DFT results

r2SCAN+D3(BJ) gives BiN9 (space group R-3) a theoretical band gap of 2.87 eV.

r2SCAN+rVV10 gives monoclinic ordered SnS₁.₅Se₀.₅ (space group C2/m) (+2% biaxial strain in the (001) plane, other dimensions held) a theoretical band gap of 1.07 eV.

DD-RSH-CAM predicts that trigonal SrZrP₂O₈ (space group P3̄m1) has a theoretical band gap of 7.71 eV.

HSE06 hybrid DFT predicts that Ti2NbCo8Al (space group Fmmm) (+2% biaxial strain in the (001) plane) has a theoretical band gap of 0.00 eV.

GW (G₀W₀@r2SCAN) gives orthorhombic YScO₃ (space group Pmn2₁) a theoretical band gap of 3.91 eV. In the lab, YScO3 (phase not stated) shows a band gap of 5.8 eV (film, co-sputtered on Ge).

DD-PBE0 gives triclinic C₂₀H₁₇N₃O₃ (space group P1) (at 1 GPa) a theoretical band gap of 5.29 eV.

TM gives tetragonal Ni₃P₂ (space group P4̄m2) (+2% uniaxial strain along [100]) a theoretical band gap of 0.00 eV.

r2SCAN meta-GGA gives tetragonal Ca₂AuCu₄As₃ (space group P4̄m2) (+2.4% biaxial strain in the (001) plane, other dimensions held) a theoretical band gap of 0.00 eV.

M06-SX gives CTe2 (space group P42/mnm) a theoretical band gap of 1.80 eV.

HISS predicts that monoclinic C₈H₁₀N₂ (space group P2₁/c) has a theoretical band gap of 8.41 eV.

HSE06+D3 gives C16H11BrO (space group P21/c) a theoretical band gap of 2.70 eV.

HSE06 hybrid DFT gives tetragonal MnAgIn₂Te₄ (space group I4̄2m) (-3% biaxial strain in the (001) plane) a theoretical band gap of 0.00 eV.